Simulation summary

Q: What does r2SCAN give for the manganese cobalt boride Mn3CoB4 (No. 6)?
A: The bulk modulus is 260 GPa.

Task: estimate the r2SCAN result for Sr2CdTeO6 (No. 12).
Answer: bulk modulus 129 GPa

Q: What does r2SCAN give for BiAl(BO3)2 (No. 148)?
A: The bulk modulus is 172 GPa.

Q: What does r2SCAN give for the Ta-Ni-Ga compound Ta4NiGa (No. 124)?
A: The bulk modulus is 214 GPa.

Q: What does r2SCAN give for FeBi2 (I4/mcm)?
A: The bulk modulus is 67 GPa.

Task: estimate the r2SCAN result for the calcium magnesium phosphide CaMg2P2 (No. 164).
Answer: bulk modulus 61 GPa

Q: What does r2SCAN give for Rb6O2Te (No. 123)?
A: The bulk modulus is 17 GPa.

Q: What does r²SCAN+rVV10 give for the calcium zirconium nitride Ca4ZrN4 (No. 2)?
A: The bulk modulus is 95 GPa.

Q: What does r²SCAN+rVV10 give for Zn2GeSiP4 (No. 82)?
A: The bulk modulus is 91 GPa.

Q: What does r²SCAN+rVV10 give for LiPF6 (No. 148)?
A: The bulk modulus is 30 GPa.

Q: What does r²SCAN+rVV10 give for Ho2GeCl2 (No. 164)?
A: The bulk modulus is 33 GPa.

Q: What does r2SCAN give for the barium phosphide BaP8 (No. 2)?
A: The bulk modulus is 41 GPa.

Task: estimate the r2SCAN result for the Pm-Cu compound Pm5Cu6 (No. 65).
Answer: bulk modulus 61 GPa

Q: What does r2SCAN give for HfPtGe (Pnma) (no spin)?
A: The bulk modulus is 190 GPa.

Task: estimate the r²SCAN+U result for the yttrium vanadium oxide Y2V2O7 (No. 2).
Answer: bulk modulus 114 GPa

Q: What does r2SCAN give for Sr3P6O6N8 (No. 147)?
A: The bulk modulus is 95 GPa.